PBEsol run on Au₂ZnSnTe₄ (No. 121), bismuth substituting for tin (Bi_Sn), on 1 of 4 sublattice sites finished: density of states within about 0.4 eV of the Fermi level = 0.288 states/eV per atom
rSCAN run on BeGeAsP (Pm) finished: density of states within about 0.4 eV of the Fermi level = 0.041 states/eV per atom
AM05 run on ZrNb₃Si₂C₆ (No. 156) finished: density of states within about 0.4 eV of the Fermi level = 0.288 states/eV per atom
PBE run on Mo2CuAl5 (P4/mmm), Hg substituting for Al (next to 6 Al, 2 Cu and 4 Mo), 20% Hg (remark: doubtful) finished: density of states within about 0.4 eV of the Fermi level = 0.440 states/eV per atom
LDA run on Sn2Ge3Si3 (R3m), Ga substituting for Ge (next to 1 Si and 3 Sn), 16.7% Ga finished: density of states within about 0.4 eV of the Fermi level = 0.123 states/eV per atom
optB88-vdW run on VMoS₂Se₂ (No. 187), neutral missing molybdenum atom (Va_Mo), 24-atom host supercell finished: density of states within about 0.4 eV of the Fermi level = 0.615 states/eV per atom, spin polarisation near the Fermi level = 2.93 %, net spin moment of the cell = 4.526 μB, largest spin moment on one atom = 0.895 μB
PBE run on Sc2AuGaTe5 (P3m1), neutral Te vacancy (site 3 of 5), 36-atom cell finished: density of states within about 0.4 eV of the Fermi level = 0.322 states/eV per atom
PBEsol run on TaNbCo4 (F-43m), Hf substituting for Ta, 1 in 4 finished: density of states within about 0.4 eV of the Fermi level = 1.432 states/eV per atom, largest spin moment on one atom = 0.286 μB
r2SCAN run on Fe2CoNiB4 (Pm), Mo substituting for Fe (site 1 of 2), 1 in 8 (remark: doubtful) finished: density of states within about 0.4 eV of the Fermi level = 0.466 states/eV per atom, spin polarisation near the Fermi level = -10.21 %, net spin moment of the cell = 9.029 μB, largest spin moment on one atom = 1.883 μB
PBE run on dinickel boride (No. 140), neutral nickel on the boron site (Ni_B), 24-atom host supercell finished: density of states within about 0.4 eV of the Fermi level = 0.772 states/eV per atom
r2SCAN run on nickel disilicide (No. 225), germanium substituting for silicon (Ge_Si), on 1 of 16 sublattice sites finished: density of states within about 0.4 eV of the Fermi level = 0.270 states/eV per atom
LDA run on InGa₂SbBi₂ (No. 156), neutral missing bismuth atom (V_Bi) (next to 3 Ga and 1 In), 24-atom host supercell finished: density of states within about 0.4 eV of the Fermi level = 0.235 states/eV per atom
PBEsol run on ordered Co₂Hf₀.₅Zr₀.₅Si₂ (No. 65) finished: density of states within about 0.4 eV of the Fermi level = 0.559 states/eV per atom
optB88-vdW run on ordered Hf₀.₅Zr₀.₅W₂ (No. 216), neutral missing tungsten atom (V_W), 24-atom host supercell finished: density of states within about 0.4 eV of the Fermi level = 0.751 states/eV per atom
LDA run on Cu₂TlTe₂ (No. 139) finished: density of states within about 0.4 eV of the Fermi level = 0.370 states/eV per atom
r2SCAN+rVV10 run on Hf₂CSn MAX phase, neutral missing hafnium atom (V_Hf), 32-atom host supercell finished: density of states within about 0.4 eV of the Fermi level = 0.287 states/eV per atom
vdW-DF-cx run on CuGaAl₄O₈ (No. 216) finished: density of states within about 0.4 eV of the Fermi level = 0.055 states/eV per atom
AM05 run on PtNiAl3 (Cm), Zn substituting for Al (next to 6 Al, 2 Ni and 3 Pt), under -0.5% of biaxial strain in the (11-20) plane, 1 in 18 finished: density of states within about 0.4 eV of the Fermi level = 0.255 states/eV per atom
PBE run on LiZn (No. 123) finished: density of states within about 0.4 eV of the Fermi level = 0.307 states/eV per atom
PBE run on body-centered cubic elemental potassium finished: density of states within about 0.4 eV of the Fermi level = 0.785 states/eV per atom
GFN1-xTB (tight binding) run on Si₇C₃Ge₄ (No. 160), neutral missing carbon atom (V_C) (site 2 of 3), 42-atom host supercell finished: density of states within about 0.4 eV of the Fermi level = 0.310 states/eV per atom
PBE run on TiNb₂MoN₄ (No. 164), neutral niobium on the molybdenum site (Nb_Mo), 32-atom host supercell finished: density of states within about 0.4 eV of the Fermi level = 0.389 states/eV per atom
r2SCAN run on WMoSi4 (Cmme) finished: density of states within about 0.4 eV of the Fermi level = 0.092 states/eV per atom
PBE run on Zr3CN (R3c), neutral C vacancy, 30-atom cell finished: density of states within about 0.4 eV of the Fermi level = 0.656 states/eV per atom
PBE run on PbSi₅Ge₆ (No. 156), antimony substituting for germanium (Sb_Ge) (site 2 of 6), on 1 of 18 sublattice sites (remark: doubtful) finished: density of states within about 0.4 eV of the Fermi level = 0.213 states/eV per atom
LAK run on Ti₅RuAl₁₀ (No. 99), hafnium substituting for titanium (Hf_Ti) (site 3 of 5), Hf doping level: 20% finished: density of states within about 0.4 eV of the Fermi level = 0.453 states/eV per atom
PBEsol run on TiP-type hafnium monophosphide, sulfur substituting for phosphorus (S_P) (site 2 of 2), on 1 of 16 sublattice sites finished: density of states within about 0.4 eV of the Fermi level = 0.283 states/eV per atom
revTPSS run on ordered Zr₀.₂Ti₀.₈N (No. 71) finished: density of states within about 0.4 eV of the Fermi level = 0.416 states/eV per atom
r2SCAN run on rock salt titanium(III) nitride, hydrogen substituting for nitrogen (H_N), on 1 of 16 sublattice sites finished: density of states within about 0.4 eV of the Fermi level = 0.407 states/eV per atom
r2SCAN run on ordered CaSn₀.₅Ge₀.₅ (No. 38), indium substituting for tin (In_Sn), In doping level: 25% finished: density of states within about 0.4 eV of the Fermi level = 0.329 states/eV per atom
r2SCAN run on In2GaAl3As6 (C2/m), neutral In vacancy, 36-atom cell finished: density of states within about 0.4 eV of the Fermi level = 0.333 states/eV per atom
PBEsol run on trinickel tetrasulfide (No. 141) finished: density of states within about 0.4 eV of the Fermi level = 0.578 states/eV per atom